Calculations on Co6 Fe7 Ni1 [P2/m] with PET-OMat-S (machine-learned potential) (remark: without LO-TO splitting) yield a highest optical phonon frequency at Γ of 278 cm^-1.